{"compound": "Y3Pd2Zn", "space_group": "P-3m1", "system": "V_Y^{0} (next to 4 Pd and 4 Zn), 36-atom supercell", "method": "r²SCAN+SOC", "density of states within about 0.4 eV of the Fermi level [states/eV per atom]": 0.665}
{"compound": "CsO3Br", "space_group": "R3m", "system": "(11-20) surface, 12.9 Å film", "method": "r²SCAN+D4", "ionization energy [eV]": 6.83}
{"compound": "ordered Ta0.25Nb0.75As0.25P0.75", "space_group": "Cm", "system": "As_Nb^{0} (site 1 of 6), 32-atom supercell", "method": "LDA", "density of states within about 0.4 eV of the Fermi level [states/eV per atom]": 0.369}
{"compound": "TiMoC", "space_group": "R3m", "system": "(11-20) facet, 4.5 Å thick film", "method": "MS-PBEl", "density of states within about 0.2 eV of the Fermi level [states/eV per atom]": 0.989}
{"compound": "Pb7SnSe3Te5", "space_group": "P1", "system": "Sb_Pb (site 2 of 7), site fraction 1/14", "method": "r2SCAN", "calculated widest gap near the Fermi level [eV]": 0.411, "calculated gap between filled and empty levels [eV]": 0.000}
{"compound": "ZrTeSe4", "space_group": "C2/m", "system": "isolated sheet, 1 monolayer", "method": "r²SCAN+rVV10", "remark": "doubtful: it includes the strain energy of another functional's geometry", "formation energy [eV/atom]": -0.69}
{"compound": "BaZn2AlGe", "space_group": "I4mm", "system": "(100) surface, 6.7 Å film", "method": "HISS+SOC", "calculated band gap [eV]": 0.00}
{"compound": "FeGaAl", "space_group": "I4mm", "method": "LDA", "calculated band gap [eV]": 0.00}
{"compound": "Hf3S5Te", "space_group": "P3m1", "system": "Bi substituting for Te, 1 in 4", "method": "OFR2", "remark": "doubtful: it includes the strain energy of another functional's geometry", "substitution energy [eV]": 1.33}
{"compound": "Fe2Co", "space_group": "I4/mmm", "method": "HSE06", "calculated band gap [eV]": 0.00}
{"compound": "LiCuIn4As2S4", "space_group": "Pmn21", "method": "PET-OMat-S (machine-learned potential)", "formation energy [eV/atom]": -0.53}
{"compound": "SrMgAu2Ga2", "space_group": "P-3m1", "method": "OFR2", "remark": "doubtful: it includes the strain energy of another functional's geometry", "formation energy [eV/atom]": -0.61}
{"compound": "ScMnNi4", "space_group": "F-43m", "system": "Cu substituting for Ni, 1 in 16", "method": "vdW-DF2", "remark": "doubtful: it includes the strain energy of another functional's geometry", "substitution energy [eV]": 0.33}
{"compound": "Ti5O2", "space_group": "C2/c", "system": "(001) facet, 13.4 Å thick film", "method": "LDA", "work function [eV]": 3.02}
{"compound": "TaSn2", "space_group": "Fddd", "system": "(010) facet, 9.8 Å thick film", "method": "LDA", "work function [eV]": 4.01}
{"compound": "UCu2As2", "space_group": "P-3m1", "system": "(11-20) surface, 6.0 Å film", "method": "PBEsol+SOC", "density of states within about 0.2 eV of the Fermi level [states/eV per atom]": 1.113, "largest spin moment on one atom [μB]": 1.985, "largest orbital moment on one atom, in size [μB]": 2.619}